DFT results

Formula & Symmetry & Case & Theory & Remark & Surface energy [J m-2] \\
\hline
monoclinic Th$_3$B$_2$C$_3$(11$\bar{1}$) & P2/m & - & r2SCAN & - & 1.30 \\
MAB phase manganese aluminium boride(061) & - & - & r2SCAN & - & 1.95 \\
perovskite neodymium scandium oxide(100) & - & - & r2SCAN & - & 1.36 \\
orthorhombic NaPd$_5$Si$_2$(110) & Immm & - & r2SCAN & - & 1.23 \\
tetragonal Zr$_2$Co$_2$Zn(201) & P4/mbm & - & r2SCAN & - & 1.80 \\
Bi6Cr2O15 & Ccc2 & (010) surface, no spin & r2SCAN & - & 0.39 \\
MnP-type rhodium monogermanide(011) & - & - & r2SCAN & - & 1.34 \\
ZrAuIn & F-43m & (111) surface & r2SCAN & may be polar & 1.47 \\
Cd3ZnTe4 & I-42m & (102) surface & r2SCAN+rVV10 & - & 0.39 \\
NdFe4B4 & P42/n & (210) surface & r2SCAN & - & 2.17 \\
tetragonal Zr$_4$TaAl$_3$(110) & I4/mcm & - & r2SCAN & - & 1.93 \\
tetragonal CaAg$_9$Al$_2$(211) & I4$_1$/amd & - & r2SCAN & - & 0.97 \\